Q: What does HSE06 give for the (010) surface of NbVO5 (space group P21/m) (5.5 Å film)?
A: The VBM depth below vacuum is 8.30 eV.

Q: What does MGGAC give for the (110) surface of Ti2Se (space group C2/m) (9.8 Å film)?
A: The near-Fermi-level density of states (DOS, window half-width ≈ 0.2 eV) is 0.868 states/eV per atom.

Q: What does r²SCAN give for the (101) surface of RbCo2Se2 (space group I4/mmm) (7.4 Å film)?
A: The calculated VBM–CBM gap is 0.00 eV.

Q: What does HSE06 give for ZrTi2TaGe2 (space group P4mm)?
A: The cell volume per atom is 17.0 Å³ per atom.

Q: What does r²SCAN give for triclinic FeCoPt6Cu8 (space group P-1)?
A: The near-Fermi-level density of states (DOS, window half-width ≈ 0.4 eV) is 0.466 states/eV per atom, the spin polarization near the Fermi level is -28.03 %, the largest local spin magnetic moment μ_spin is 3.274 Bohr magnetons and the alloy formation enthalpy from the C2/m parent compounds CoPt3Cu4 and FePt3Cu4 is -2.135 meV per atom.

Q: What does TPSS give for the Au_Rh⁰ defect in trigonal Y3Rh2AuIn3 (space group P31m) (supercell size: 27 atoms)?
A: The near-Fermi-level density of states (DOS, window half-width ≈ 0.4 eV) is 0.618 states/eV per atom.

Task: estimate the PBEsol result for the Sn_Ga defect (4-fold site) in trigonal Ga2Al4N3P3 (space group P3m1) (1 out of 8) (remark: doubtful).
Answer: substitutional energy 1.63 eV

Q: What does rVV10 give for the B_N⁰ defect in monoclinic CaB2N4H16 (space group C2/m) (supercell size: 69 atoms)?
A: The average outward relaxation of the first-neighbor shell around the defect is -0.023 Å and the maximum atomic displacement in the host lattice is 1.466 Å.

Task: estimate the PBEsol result for hexagonal Sc2Fe3Cu (space group P6_3/mmc).
Answer: bulk modulus 132 GPa

Q: What does PBEsol give for Sr2Cu3S4O (space group Imm2)?
A: The ΔHf is -0.96 eV/atom.

Q: What does SCAN+rVV10 give for Li3AgLu4Te8 (space group P-3m1)?
A: The average electron effective mass is 0.43 m₀.

Q: What does HSE06 give for orthorhombic Nb2MoSiGe (space group Pmc2_1)?
A: The cell volume per atom is 15.6 Å³ per atom.

Q: What does HSE06 give for trigonal La2PdAl6 (space group P-3m1) (remark: doubtful: it includes the strain energy of another functional's geometry)?
A: The ΔHf is -0.62 eV/atom.

Task: estimate the r²SCAN result for the Zn_Cu defect (site 1 of 3) in orthorhombic Au3Cu5 (space group Cmmm) (1 out of 20).
Answer: length of lattice vector a 7.484 Å, b 7.709 Å, c lattice constant 3.852 Å, average bond length at the dopant site (12 nearest neighbors) 2.692 Å and relative change in mean atomic volume 0.437 %

Q: What does SOGGA give for Pd substituting for Nb in Nb3Se4 (space group P63/m) (1 in 12)?
A: The near-Fermi-level density of states (DOS, window half-width ≈ 0.4 eV) is 0.406 states/eV per atom.

Task: estimate the LDA result for the Te_Sb defect (site 1 of 3) in triclinic ordered InP0.625Sb0.375 (space group P1) (1 out of 6) (remark: doubtful: it includes the strain energy of another functional's geometry).
Answer: substitutional energy -0.01 eV

Q: What does PET-OMat-S (machine-learned potential) give for the (001) surface of Ru2CoAl2 (space group I4/mmm) (21.1 Å film)?
A: The γ_surf is 1.24 J m-2.

Task: estimate the vdW-DF3-opt2 result for tetragonal SiS2.
Answer: C44 39.27 GPa, Poisson's ratio (Voigt–Reuss–Hill average) 0.225, longitudinal sound velocity vl (polycrystalline) 5.004 km/s, S-wave velocity of the polycrystalline material 2.981 km/s and Debye temperature ΘD from the average sound velocity 353.1 K

Task: estimate the HSE06 result for the v_Mg⁰ defect (site 2 of 2) in rhombohedral Mg2CdTeO6 (space group R3) (supercell size: 40 atoms).
Answer: calculated largest spacing between adjacent energy levels near the Fermi level 3.421 eV, calculated HOMO-LUMO gap 0.000 eV, cell spin magnetic moment 2 Bohr magnetons and largest local spin magnetic moment μ_spin 0.243 Bohr magnetons

Q: What does r²SCAN give for monoclinic AgSbSe3 (space group C2/m)?
A: The mean separation ⟨d⟩ between selenium and its 3 closest neighbors is 2.689 Å.

Task: estimate the SevenNet-l3i5 (machine-learned potential) result for tetragonal Pt8Sn (space group I4/mmm).
Answer: lowest zone-center optical phonon frequency (negative if imaginary) 61.12 cm⁻¹

Q: What does HSE06 give for monoclinic Pb2Sn2HgS5 (space group Cm)?
A: The calculated VBM–CBM gap is 1.03 eV.

Q: What does EAM (force field) give for Ta2AuAl (space group P4mm) (remark: doubtful: it relaxed to a cell whose proportions differ from the given one's by over 8%)?
A: The lowest zone-center optical phonon frequency (negative if imaginary) is 43.44 cm⁻¹.

Q: What does r²SCAN give for the v_Ag⁰ defect (site 3 of 3) in monoclinic Mg6Ag5Sn (space group C2/m) (24-atom host supercell, chemical potentials taken from the elemental phases)?
A: The energy of formation is 0.54 eV.

Q: What does PET-MAD-S 1.6 (machine-learned potential) give for triclinic Al2Se2S (space group P1)?
A: The ΔHf is -1.09 eV/atom.

Q: What does r²SCAN give for the Ru_Ta defect in orthorhombic Ta2O5 (space group Cmmm) (1 out of 8) (remark: doubtful: differences from other cells or methods may come from unequal k-meshes, smearings or other settings)?
A: The largest local spin magnetic moment μ_spin is 1.633 Bohr magnetons.

Q: What does r2SCAN+rVV10 give for Bi substituting for Sb (4-fold site) in BaPdZnSb2 (space group Cmme) (1 in 12) (remark: doubtful: it includes the strain energy of another functional's geometry)?
A: The substitutional energy is 0.35 eV.

Q: What does r²SCAN give for a film, in (311) orientation, of IrSn2 (~8 Å thick, outermost Sn replaced by Ge)?
A: The near-Fermi-level density of states (DOS, window half-width ≈ 0.2 eV) is 0.584 states/eV per atom.

Task: estimate the r²SCAN result for the Ir_Co defect (next to 2 B) in cubic Co21Ga2B6 (space group Fm-3m) (1 out of 21).
Answer: near-Fermi-level density of states (DOS, window half-width ≈ 0.4 eV) 0.919 states/eV per atom, spin polarization near the Fermi level -61.04 % and largest local spin magnetic moment μ_spin 1.952 Bohr magnetons

Task: estimate the r2SCAN+rVV10 result for the (100) surface plane of beta-RbCrCl3 (12.0 Å thick) (remark: not the ground state).
Answer: electron affinity 2.85 eV

Q: What does r²SCAN give for the (010) surface plane of monoclinic Ba2Au6AgZn (space group C2/m) (6.9 Å thick)?
A: The γ_surf is 0.60 J m-2.

Task: estimate the PBEsol result for orthorhombic CrMoAg6S8 (space group Amm2).
Answer: volumetric mass density 5.101 g cm⁻³, mean distance to the closest neighbouring atom 2.291 Å, length of lattice vector a 7.941 Å, b 7.960 Å, c lattice constant 10.83 Å and mean separation ⟨d⟩ between chromium and its 4 closest neighbors 2.162 Å